Calculations on MoSeS (space group P6̄m2) with r2SCAN + spin-orbit coupling (remark: The undoped crystal's own electrons and holes change the coefficient by 10 μV/K or more up to 10¹⁸ per cm³ at 600 K and up to 10¹⁹ at 900 K, and the second set's often at heavier doping and lower temperature too. Those values hang on the gap, and on giving electrons and holes the same relaxation time. r2SCAN usually makes a gap too narrow. HSE06 gives these bands a gap of 0.97 eV) yield an intrinsic a-axis conductivity per unit relaxation time (σ_a/τ) at T = 600 K of 0.020 ×10¹⁸ per Ω m s, an intrinsic a-axis conductivity per unit relaxation time (σ_a/τ) at T = 900 K of 0.27 ×10¹⁸ per Ω m s, an undoped electrical conductivity over relaxation time along the c axis at 600 K of 0.0042 ×10¹⁸ per Ω m s and an undoped electrical conductivity over relaxation time along the c axis at 900 K of 0.050 ×10¹⁸ per Ω m s.
Calculations on TeS₂ (space group C2) with HSE06 + spin-orbit coupling yield a ratio of electrical conductivity to relaxation time along the highest-conductivity axis at 900 K without doping of 0.00024 ×10¹⁸ per Ω m s, a σ_2/τ (undoped, 900 K) of 0.00022 ×10¹⁸ per Ω m s and a smallest principal value of intrinsic σ/τ at 900 K of 7.5e-05 ×10¹⁸ per Ω m s.
Calculations on AgPtF₅ (space group C2/c) with r2SCAN + spin-orbit coupling (remark: The undoped crystal's own electrons and holes change the coefficient by 10 μV/K or more up to 10²⁰ per cm³ at 600 K and up to 10²¹ at 900 K, and the second set's often at heavier doping and lower temperature too. Those values, of which some even have their sign reversed, hang on the gap, and on giving electrons and holes the same relaxation time. r2SCAN usually makes a gap too narrow. HSE06 gives these bands a gap of 1.82 eV; The holes are so heavy that they may hop rather than move in bands, which the calculation assumes) yield an undoped electrical conductivity over relaxation time at 300 K of 0.00026 ×10¹⁸ per Ω m s, an undoped electrical conductivity over relaxation time at 600 K of 0.11 ×10¹⁸ per Ω m s and an undoped electrical conductivity over relaxation time at 900 K of 0.93 ×10¹⁸ per Ω m s.
Calculations on CaC₆ (space group R3̄m) with r2SCAN + spin-orbit coupling (remark: The undoped crystal's own electrons and holes change the coefficient by 10 μV/K or more up to 10²¹ per cm³ at 300 K, up to 10²¹ at 600 K and up to 10²¹ at 900 K, and the second set's often at heavier doping and lower temperature too. Those values, of which some even have their sign reversed, hang on the overlap, and on giving electrons and holes the same relaxation time. r2SCAN can close a real gap. HSE06 gives these bands no gap) yield an undoped electrical conductivity over relaxation time at 300 K of 740 ×10¹⁸ per Ω m s, an undoped electrical conductivity over relaxation time at 600 K of 740 ×10¹⁸ per Ω m s and an undoped electrical conductivity over relaxation time at 900 K of 730 ×10¹⁸ per Ω m s.